compound & system & functional & remark & ε$_{∞}$ perpendicular to c & electronic dielectric constant along [0001] \\
\hline
wurtzite-type Al$_{0.67}$Sc$_{0.33}$N with calcium substituted on 8.33% and titanium on 8.33% of the cation sites & stress-free, one quasi-random Al24Sc16Ti4Ca4N48 cell & r2SCAN meta-GGA & the same calculation in r2SCAN+rVV10 missed its lab check & 5.40 & 5.68 \\
wurtzite ZnO with Ca on 25% of the cation sites & (0001) film at +3% biaxial strain, one quasi-random Zn36Ca12O48 cell & DFT-LDA & the same calculation in r2SCAN+rVV10 missed its lab check & 4.38 & 4.38 \\